Formula; Space group; Case; Method; Remark; Result
Ge3N2P2; Pm; -; AM05; -; D(E) averaged from about 0.4 eV below to about 0.4 eV above E_F 0.128 states/eV per atom
ordered TaW0.5Mo0.5S4; Pmm2; under biaxial strain of -3% in the (010) plane, other dimensions fixed; PBE+D3(BJ); -; D(E) averaged from about 0.4 eV below to about 0.4 eV above E_F 0.432 states/eV per atom
Ti3NiSi8; Pm-3m; -; SCAN; -; D(E) averaged from about 0.4 eV below to about 0.4 eV above E_F 0.589 states/eV per atom
HfZr3S8; C2/m; -; DFT-PBEsol; -; D(E) averaged from about 0.4 eV below to about 0.4 eV above E_F 0.247 states/eV per atom
TaW2N3; C2/m; under 7.5 GPa; r²SCAN+rVV10; -; D(E) averaged from about 0.4 eV below to about 0.4 eV above E_F 0.488 states/eV per atom
NbTi3Si8; Pmm2; -; DFT-r2SCAN; -; D(E) averaged from about 0.4 eV below to about 0.4 eV above E_F 0.296 states/eV per atom
Fe2PtPd; Pmmm; -; optB88-vdW; -; "D(E) averaged from about 0.4 eV below to about 0.4 eV above E_F 0.772 states/eV per atom; spin polarisation near the Fermi level -55.12 %; maximum local spin moment 2.931 Bohr magnetons"
In2Al4N3Sb3; P3m1; -; optB88-vdW; -; D(E) averaged from about 0.4 eV below to about 0.4 eV above E_F 0.269 states/eV per atom
CaHf4O8; R-3m; -; DFT-PBEsol; -; D(E) averaged from about 0.4 eV below to about 0.4 eV above E_F 0.296 states/eV per atom
Cu3Au2Ag3Sn4; P2/m; -; r²SCAN+rVV10; -; D(E) averaged from about 0.4 eV below to about 0.4 eV above E_F 0.340 states/eV per atom
W2MoReS8; P-6m2; -; r²SCAN+D3(BJ); -; D(E) averaged from about 0.4 eV below to about 0.4 eV above E_F 0.289 states/eV per atom
ordered Hf0.5Ti0.5VSi4; Cm; -; DFT (LDA); -; D(E) averaged from about 0.4 eV below to about 0.4 eV above E_F 0.473 states/eV per atom
Nb2Se5; Pmmn; -; DFT-PBE; -; D(E) averaged from about 0.4 eV below to about 0.4 eV above E_F 0.412 states/eV per atom
Co4N; Pm-3m; no spin; vdW-DF-cx; -; "D(E) averaged from about 0.4 eV below to about 0.4 eV above E_F 2.263 states/eV per atom; energy difference ΔE relative to the calculation started from ferromagnetic (FM) order 185.6 meV per Co atom"
HfZr5N6; P2/m; under biaxial strain of +2.4% in the (001) plane, other dimensions fixed; DFT-PBEsol; -; "D(E) averaged from about 0.4 eV below to about 0.4 eV above E_F 0.334 states/eV per atom; strain energy E_s 25.30 meV/atom; average of the two in-plane principal stresses (tension taken as positive) 13.52 GPa"
TaWSSe3; Pm; -; TPSS; -; D(E) averaged from about 0.4 eV below to about 0.4 eV above E_F 0.326 states/eV per atom
HfTi2NbSi8; Amm2; +1.5% isotropic strain within the (001) plane; r²SCAN+rVV10; -; D(E) averaged from about 0.4 eV below to about 0.4 eV above E_F 0.315 states/eV per atom
TaIr3O8; Cmmm; uniaxial ε_[001] = -2.25%, ε_⊥ = 0; DFT-PBE; doubtful: the average over energy may be far from the value at the Fermi level itself, and can even change the other way; D(E) averaged from about 0.4 eV below to about 0.4 eV above E_F 0.341 states/eV per atom
Cd2PbO4; Pbam; -; DFT-PBE; -; D(E) averaged from about 0.4 eV below to about 0.4 eV above E_F 0.029 states/eV per atom
BaCuF4; Cmc21; -; DFT (LDA); doubtful: this method may have relaxed the cell to another structure than the given one; D(E) averaged from about 0.4 eV below to about 0.4 eV above E_F 0.309 states/eV per atom
Heusler LiAg2Sn; -; -; DFT-PBEsol; doubtful; D(E) averaged from about 0.4 eV below to about 0.4 eV above E_F 0.230 states/eV per atom
SnReS3Se; P3m1; +0.75% biaxial strain in the (0001) plane; PBE+D3(BJ); -; "D(E) averaged from about 0.4 eV below to about 0.4 eV above E_F 0.406 states/eV per atom; strain energy E_s 1.440 meV/atom; average of the two in-plane principal stresses (tension taken as positive) 1.486 GPa"
Ti7NiSi8; Pm; -; DFT (LDA); -; D(E) averaged from about 0.4 eV below to about 0.4 eV above E_F 0.581 states/eV per atom
Ta6AsP5; P-62m; +3% [0001] uniaxial strain; WC; -; D(E) averaged from about 0.4 eV below to about 0.4 eV above E_F 0.307 states/eV per atom